Computed values

When an N atom with a dangling bond and two back bonds to Si near the boundary between nitridated SiO2 and the (110) Si substrate (0.2 angstroms inside the silicon from interface 2) is calculated with HISS (remark: one site in one model; shallow levels aren't counted; the defect moves or rebonds away from this site), the most stable defect charge state with the Fermi energy at the top of the silicon valence band is 1 e and the defect charge state with the Fermi level at the Si conduction band edge is 0.00 e.

When a Si dangling bond (backed by two Si and one O) near the interface of HfO2/SiO2 on Si(001) (model 2) (0.6 Å into the Si from interface 1, the upper (001) face of Si against SiO2) is calculated with TASK (remark: one site in one model; shallow levels aren't counted), the most stable defect charge state with the Fermi energy at the top of the silicon valence band is 0.00 e and the defect charge state with the Fermi level at the Si conduction band edge is -1 e.